Calculated properties

Ca2Li2STeF2 (space group P4mm) was studied in HSE12s, where its calculated bandgap equals 2.65 eV.